Computed values

Within DFT-r2SCAN, Ru at the coherent interface of Rh(111) with Ru(0001) (most stable site, one solute atom per 0.75 nm², matched at 1:1 surface cells, rotated by 0°, Ru strained by -0.6% and -0.6%) (remark: an idealized interface, with no sites tried inside the Ru) is found to have a shortest Ru-Ru distance from the solute of 2.64 Å, a shortest Ru-Rh distance from the solute of 2.67 Å, a Bader charge of the Ru solute of 0.17 e, a Hirshfeld magnetic moment of the Ru solute of 0.00 μB and a Voronoi volume of the Ru solute of 13.5 Å³.